Formula & Case & Method & Remark & Result \\
\hline
hydroxylated wurtzite ZnO(0001), with 5.6 bridging OH per nm² & surface Zn atom (bonded to 4 O; 1.2 Å below the adsorbate-free surface's top heavy atom) beside intact adsorbed trisilylamine, coverage 0.92 per nm² & PBEsol ΔSCF on r²SCAN+rVV10 geometries & its lab check passed, but had no case like this; the slab has an unscreened polarization field; the slab's own field lowers the top's lines by roughly 0.2 eV against the substrate's; its calibration, in a metal, may not carry over; at best metastable, as a reacted form is lower; a bond of the surface opens & EB(Zn 2p3/2) (adsorbate-free surface E_vac = 0, calibrated to one experimental line) 1024.55 eV \\
the gas-phase dissociative ionization e⁻ + 4-MeOC6H4NH2 → C6H6N⁺ (SMILES Nc1cc[c]cc1) + OCH3 + 2 e⁻ & parent molecule: 4-methoxyaniline & CCSD(T)//ωB97X-D3(BJ) & - & Eth (thermochemical, 0 K) 12.01 eV \\
4H-silicon carbide & Ru at an interstitial site, 4H polytype, charge +1, spin 1/2, about Cs symmetry, nucleus: Si with 4 C at 1.86 to 1.93 Å and 1 Ru at 2.63 Å, 2.63 Å from the atom with the most spin & PBEsol on HSE06 geometries & - & net spin within the atom's Voronoi cell 0.010 electrons \\
abstraction reaction RhH(CO)4 + F → Rh(CO)4 + HF in the gas phase & - & ωB97M-V//ωB97X-D3(BJ) & - & Eckart κ(T) for the highest transition state at T = 100 °C 1; Eckart κ(T) for the highest transition state at T = 200 °C 1; Eckart κ(T) for the highest transition state at T = 300 °C 1; Eckart κ(T) for the highest transition state at T = 400 °C 1 \\